First-principles data

PBEsol gives monoclinic P21/c ZrO2 doped with 6.25% Ge on the cation sites (no applied stress, one SQS realization with cell contents Zr30Ge2O64) (remark: not checked against measurements) a mean electronic dielectric constant of 5.27. LDA predicts that tetragonal (P42/nmc) HfO2 with Gd on 6.25% of the cation sites, Sc on 6.25% of the cation sites and compensating vacancies on 3.12% of the O sites (stress-free, one quasi-random Hf28Gd2Sc2O62 cell) (remark: not checked against measurements; the tetragonal cell is distorted, and is tetragonal only on average) has a mean electronic dielectric constant of 5.09. HSE06 gives monoclinic P21/c ZrO2 with 6.25% cation-site Tb doping and 1.56% of O sites vacant for charge compensation (no applied stress, one SQS realization with cell contents Zr30Tb2O63) (remark: not checked against measurements) a mean electronic dielectric constant of 4.44. HSE06 predicts that tetragonal ZrO2 in P42/nmc with Al at 6.25% and Ce at 3.12% of the cation sites and O vacancies at 1.56% of the O sites for charge neutrality (no applied stress, one SQS realization with cell contents Zr29Al2CeO63) (remark: not checked against measurements; the tetragonal cell is distorted, and is tetragonal only on average) has a mean electronic dielectric constant of 4.61.